Simulation summary

Within rev-vdW-DF2, AbA-BcB-CbC-stacked 3-layer MoS₂ (atomic planes listed from the bottom, A/B/C for anions and a/b/c for cations) (remark: not checked against measurements) is found to have a site-averaged electrostatic potential difference φ_2 − φ_1 (layers indexed bottom to top) of -53.0 mV and a site-averaged electrostatic potential difference φ_3 − φ_2 (layers indexed bottom to top) of -10.2 mV. Within rev-vdW-DF2, a 4-layer stack of H-MoTe2 in AbA BcB CbC AcA stacking (atomic planes listed from the bottom, A/B/C for anions and a/b/c for cations) (remark: not checked against measurements) is found to have a site-averaged electrostatic potential difference φ_2 − φ_1 (layers indexed bottom to top) of -45.4 mV, a site-averaged electrostatic potential difference φ_3 − φ_2 (layers indexed bottom to top) of 0.0 mV and a site-averaged electrostatic potential difference φ_4 − φ_3 (layers indexed bottom to top) of 45.4 mV. a 5-layer stack of WS2 in AbA BcB AbA BcB AbA stacking (sites lettered from the bottom, anions in capitals) was studied in optB86b-vdW (remark: not checked against measurements), where its site-averaged electrostatic potential difference φ_2 − φ_1 (layers indexed bottom to top) equals -48.8 mV, its site-averaged electrostatic potential difference φ_3 − φ_2 (layers indexed bottom to top) equals 56.4 mV, its site-averaged electrostatic potential difference φ_4 − φ_3 (layers indexed bottom to top) equals -56.4 mV and its site-averaged electrostatic potential difference φ_5 − φ_4 (layers indexed bottom to top) equals 48.8 mV. a 4-layer WSe₂ slab with the stacking sequence AbA BcB CbC BcB (atomic planes listed from the bottom, A/B/C for anions and a/b/c for cations) was studied in optB86b-vdW (remark: not checked against measurements), where its site-averaged electrostatic potential difference φ_2 − φ_1 (layers indexed bottom to top) equals -40.2 mV, its site-averaged electrostatic potential difference φ_3 − φ_2 (layers indexed bottom to top) equals -1.0 mV and its site-averaged electrostatic potential difference φ_4 − φ_3 (layers indexed bottom to top) equals -8.8 mV. Within HSE06 on r²SCAN+rVV10 geometries, a 5-layer stack of BN in Ab Bc Ab Ca Ab stacking (atomic planes listed from the bottom, A/B/C for anions and a/b/c for cations) (remark: not checked against measurements) is found to have a site-averaged electrostatic potential difference φ_2 − φ_1 (layers indexed bottom to top) of 129.7 mV, a site-averaged electrostatic potential difference φ_3 − φ_2 (layers indexed bottom to top) of -113.6 mV, a site-averaged electrostatic potential difference φ_4 − φ_3 (layers indexed bottom to top) of -115.2 mV and a site-averaged electrostatic potential difference φ_5 − φ_4 (layers indexed bottom to top) of 87.8 mV. a stack of α-In2Se3-type In2S3 (fourfold side up), α-In2Se3-type In2S3 (fourfold side up) and α-In2Se3-type In2S3 (fourfold side down) (bottom to top) in AcBbA BaCcB CaAbC stacking (atomic planes listed from the bottom, A/B/C for anions and a/b/c for cations) was studied in rev-vdW-DF2 with spin-orbit coupling (remark: not checked against measurements; rough, as the gap is nearly or fully closed), where its site-averaged electrostatic potential difference φ_2 − φ_1 (layers indexed bottom to top) equals 1142.5 mV and its site-averaged electrostatic potential difference φ_3 − φ_2 (layers indexed bottom to top) equals -115.8 mV. a stack of α-In2Se3 (fourfold side down), α-In2Se3 (fourfold side up) and α-In2Se3 (fourfold side down) (bottom to top) in AbBcA CaBbC AbBcA stacking (sites lettered from the bottom, anions in capitals) was studied in optB86b-vdW (remark: not checked against measurements), where its site-averaged electrostatic potential difference φ_2 − φ_1 (layers indexed bottom to top) equals 5.3 mV and its site-averaged electrostatic potential difference φ_3 − φ_2 (layers indexed bottom to top) equals -14.9 mV. a 6-layer stack of MoSe2 in AbA BcB AbA BcB AbA BcB stacking (sites lettered from the bottom, anions in capitals) was studied in HSE06 on r²SCAN+rVV10 geometries (remark: not checked against measurements), where its site-averaged electrostatic potential difference φ_2 − φ_1 (layers indexed bottom to top) equals -37.2 mV, its site-averaged electrostatic potential difference φ_3 − φ_2 (layers indexed bottom to top) equals 45.4 mV, its site-averaged electrostatic potential difference φ_4 − φ_3 (layers indexed bottom to top) equals -45.3 mV, its site-averaged electrostatic potential difference φ_5 − φ_4 (layers indexed bottom to top) equals 44.9 mV and its site-averaged electrostatic potential difference φ_6 − φ_5 (layers indexed bottom to top) equals -53.2 mV. a 4-layer stack of InSe in AbbA CaaC AbbA BaaB stacking (sites lettered from the bottom, anions in capitals) was studied in rev-vdW-DF2 with spin-orbit coupling (remark: not checked against measurements), where its site-averaged electrostatic potential difference φ_2 − φ_1 (layers indexed bottom to top) equals 31.7 mV, its site-averaged electrostatic potential difference φ_3 − φ_2 (layers indexed bottom to top) equals -13.3 mV and its site-averaged electrostatic potential difference φ_4 − φ_3 (layers indexed bottom to top) equals -20.8 mV.